Q: What does BEEF-vdW on rev-vdW-DF2 geometries give for an ordered monolayer of the carboxylic acid C13H26O2 (R-COOH → RCOO* + ½ H2, R = dodecyl) on adsorbate-free Cu(110) surface (remark: this kind of calculation missed its lab check)?
A: The optimal packing density among 3.72, 4.46 and 5.58 (lowest energy per molecule) is 3.72 molecules/nm².

Q: What does RPBE give for Si diffusion along the Σ7 (321)[-111] symmetric tilt grain boundary in bcc W (remark: the same calculation in r2SCAN missed its lab check)?
A: The E$_{seg}$ relative to the most stable bulk W site (negative = bound) is -1.19 eV.

Task: estimate the DFT-r2SCAN result for the $\mathrm{Al_{La}}$ defect in A-type lanthanum oxide (charge -1, Cs but nearly C3v symmetry, local vibrational mode: the highest of 4) (remark: its lab check passed, but had no case like this).
Answer: harmonic frequency 687 1/cm

Task: estimate the DFT-r2SCAN result for F on O's site next to interstitial H in α-quartz SiO2 (P3221) (net spin 0 μB at charge +2 and 1 μB at charge +1, in a metastable form at charge +1) (remark: one charge is never the lowest (negative U); the pair isn't bound at some charges).
Answer: mass-weighted lattice relaxation ΔQ between the +2 and +1 charge states 9.01 amu^½ Å and largest atom displacement on changing charge state, +2/+1 0.71 Å

Q: What does r2SCAN+rVV10 give for monoclinic P21/c ZrO$_2$ co-doped with La (6.25%) and Nb (6.25%) on the cation sublattice (in-plane cell vectors of the polar phase's (001) plane scaled by -2% biaxial strain, own orientation of lowest energy, one special quasi-random Zr$_{28}$La$_2$Nb$_2$O$_{64}$ cell)?
A: The average in-plane stress (positive = tensile, negative = compressive) is -7.8 GPa.

Task: estimate the PW6B95-D3(BJ)//ωB97X-D3(BJ) result for MoCl$_2$F$_3$ + HF → MoClF$_4$ + HCl (gas-phase protonolysis) (remark: the same calculation in ωB97M-V missed its lab check on transition metals' reaction enthalpies).
Answer: Δ$_r$H(298 K) -3.5 kJ/mol

Task: estimate the TASK result for C substituting for O near the a-Al$_2$O$_3$/a-InGaZnO$_4$ interface (d$_{int}$ = 6.9 Å (in a-InGaZnO$_4$, from interface #1)) (remark: one site in one model; the glass itself may hold the carrier; includes a wider rearrangement of the stack; an unsure charge correction; the same calculation in HSE06 missed its lab check).
Answer: ε(+6/+4) − E$_{VBM}$, a-InGaZnO$_4$ 2.44 eV

Q: What does DFT-PBEsol give for polar orthorhombic (Pca21) ZrO2 with N on 3.12% of the anion sites and Cl on 3.12% of the anion sites (stress-free, Zr32O60N2Cl2 cell) (remark: not checked against measurements)?
A: The polycrystalline bulk modulus in the Hill approximation is 198 GPa and the shear modulus (Voigt–Reuss–Hill average) is 98 GPa.